Computed values

| Compound | Symmetry | System | Functional | Remark | Result |
|---|---|---|---|---|---|
| Co3PtNi2 | P3m1 | (11-20) surface, 7.7 Å film | PET-OMat-S (machine-learned potential) | - | surface energy per unit area 2.2 J m-2 |
| La2RuZn3 | R-3m | point defect Zn_La^{0}, 24-atom supercell, referenced to the pure elements | LAK | doubtful: it includes the strain energy of another functional's geometry | energy of formation 0.1 eV |
| Ti3PtO | I4/mcm | point defect V_O^{0}, 40-site supercell | r2SCAN-L | - | density of states within about 0.4 eV of the Fermi energy 0.992 states/eV per atom |
| zirconium(IV) molybdate | C2/c | point defect Ta_Zr, site fraction 1/4 | r2SCAN meta-GGA | - | total spin magnetic moment of the cell 1 Bohr magnetons; maximum atom-resolved spin moment 0.188 Bohr magnetons |
| Ag2Cu7 (11-20) surface | P-31m | film thickness 9.1 Å | HSE06 hybrid DFT | - | calculated bandgap energy 0.0 eV |
| RhPt2ZnO6 | Cmmm | point defect Au_Pt, site fraction 1/6 | PBEsol+DMFT | - | max. long-lived d moment (PM state) 0.121 Bohr magnetons; instantaneous d-shell moment (maximum over sites) 1.229 Bohr magnetons |
| Au5Zn4Ge | P4/mmm | - | DFT (PBEsol) | without LO-TO splitting | highest optical phonon frequency at Γ 164 cm-1 |
| chromium diarsenide | Pnn2 | point defect Cr_As^{0}, As-rich environment, 36 atoms per supercell | r2SCAN meta-GGA | doubtful: it includes the strain energy of another functional's geometry | energy of formation 4.1 eV |
| In3PAs2 | P2_1 | point defect Ge_In (site 2 of 3), site fraction 1/12 | PBEsol+D3 | - | calculated gap between the highest occupied and lowest unoccupied levels 0.000 eV |
| Pt5In | C2/m | neutral In vacancy, 36-atom cell | HSE06 hybrid DFT | - | density of states within about 0.4 eV of the Fermi energy 0.751 states/eV per atom |
| LaAuZn2Ge (100) surface | I4mm | film thickness 4.2 Å | r2SCAN meta-GGA | - | average distance from each atom to its closest neighbor 2.650 Å; slab thickness between the outermost nuclei 2.347 Å; minimum atomic pair distance r_min 2.515 Å |
| Cu2CrSe4 | P-42m | sheet, number of layers: 1 | HSE06 hybrid DFT | - | calculated bandgap energy 1.0 eV |
| alpha-uranyl oxide (10-10) surface | P-3m1 | film thickness 13.0 Å | DFT (PBEsol) | - | surface energy per unit area 0.7 J m-2 |
| CoPt2Cu2 (11-20) surface | R3m | film thickness 4.0 Å | PBEsol+DMFT | - | calculated bandgap energy 0.0 eV |
| Ba2Pt6SnGe | C2/m | point defect H_i^{0}, 30-site supercell | BLYP | - | density of states within about 0.4 eV of the Fermi energy 0.345 states/eV per atom |
| Sc3ZnN | Imma | point defect Zn_N^{0}, 30-site supercell | DFT (PBEsol) | doubtful: the moment doesn't fit the electron count, so bands are partly filled on this k-mesh | calculated gap between the highest occupied and lowest unoccupied levels 0.000 eV |
| W2MoAl | Ama2 | - | BEEF-vdW | - | density of states within about 0.4 eV of the Fermi energy 0.403 states/eV per atom |
| Sc4ZrRh5 (110) surface | P4/mmm | film thickness 9.1 Å | r2SCAN meta-GGA | doubtful | density of states within about 0.2 eV of the Fermi energy 0.572 states/eV per atom |
| HfTi3C2As2 | P3m1 | - | PET-MAD-S 1.6 (machine-learned potential) | - | elastic modulus C44 157.9 GPa; ν_VRH 0.187; longitudinal acoustic velocity (polycrystalline average) 6.633 km/s; shear sound speed (polycrystalline) 4.116 km/s; θD from elastic constants 561.9 K |
| SrCaAg | I4mm | - | r2SCAN meta-GGA | - | average volume per atom 34 Å³ per atom |
| Ba6Sr2Pd | Fm-3m | neutral N interstitial, 36-atom cell | r2SCAN meta-GGA | - | largest atomic shift in the host crystal 0.575 Å |
| ScInN2 (11-20) surface | P3m1 | film thickness 7.1 Å | N12 | doubtful: it includes the strain energy of another functional's geometry | surface energy per unit area 1.4 J m-2 |
| Ge7S2Se3Te2 | Cm | point defect V_S^{0} (site 2 of 2), 42-atom supercell, referenced to the pure elements | HSE06 hybrid DFT | doubtful: it includes the strain energy of another functional's geometry | energy of formation 1.8 eV |
| HfZr2S4Se2 | P-3m1 | point defect V_Se^{0}, 63-atom supercell, referenced to the pure elements | r2SCAN+D3(BJ) | - | energy of formation 3.3 eV |